1. PbFCl-type BaFCl, neutral vacant F site, 24-atom supercell: PBE total magnetic moment per cell 1 μB, largest local magnetic moment (spin contribution) 0.027 μB
2. ZrTaB2 [R-3m, rhombohedral]: PBE ΔHf -0.56 eV atom⁻¹
3. Hf2SiGeTe8 [Cm, monoclinic]: rev-vdW-DF2 (remark: doubtful: the gap is so narrow that the bands may be inverted) orientationally averaged effective hole mass (harmonic average) 0.413 m_e
4. PtPb4 [P4/nbm], (101) surface, 8.9 Å film: r2SCAN+SOC (remark: doubtful: it includes the strain energy of another functional's geometry) surface energy σ 0.43 J/m2
5. HfZrO4(010) slab [Pc, monoclinic], 15.1 Å thick film: HSE06@PBE computed bandgap 5.29 eV
6. SnSiO4(100) slab [I-4, tetragonal], 5.3 Å thick film: HSE06@PBE E_vac − E_VBM 9.06 eV
7. Tl3AsS3 [R3m, rhombohedral]: revPBE computed widest DOS gap near the Fermi level EF 0.802 eV, computed E_LUMO − E_HOMO 0.802 eV
8. CoSBr [Pmmn], sheet, 1 layer: rev-vdW-DF2 density of electronic states g(E) within roughly 0.2 eV on either side of the Fermi level 0.322 states/eV per atom
9. AlN, neutral interstitial Al, 36-atom supercell at +1% equibiaxial strain parallel to (0001), Al-rich growth conditions: PBEsol energy of formation 9.64 eV
10. PbBr2, Sb substituting for Pb in a sheet, x_Sb = 25%: r²SCAN E_vac − E_VBM 5.58 eV
11. ZrSn3Se8, two-dimensional crystal: PBEsol ΔHf -0.54 eV atom⁻¹
12. MoSeTe [P-3m1, trigonal], two-dimensional crystal, 2L: LDA electron affinity 3.81 eV